First-principles data

Q: What does r²SCAN+U+rVV10 give for MnCoRb2Br6 (P-1, #2)?
A: The m_e* is 1.60 m₀.

Q: What does r²SCAN+rVV10 give for C7H3N2O6Rb (C2/c, #15)?
A: The m_e* is 3.40 m₀.

Q: What does r²SCAN+U give for CaCrO5P (C2/c, #15)?
A: The m_e* is 25.00 m₀.

Task: estimate the r²SCAN+rVV10 result for YHBr2 (R3m, #160).
Answer: m_e* 1.30 m₀

Q: What does r²SCAN+rVV10 give for USrNa2Te4 (I-4m2, #119)?
A: The m_e* is 4.70 m₀.

Q: What does r²SCAN+rVV10 give for C14H10Br2Cu2N4 (C2/c, #15)?
A: The m_e* is 16.00 m₀.

Q: What does r²SCAN+U give for K2Ni(SeO4)2·6H2O (P21/c)?
A: The m_e* is 0.63 m₀.

Q: What does r²SCAN+rVV10 give for C12H10Br2Se2 (P21)?
A: The m_e* is 1.50 m₀.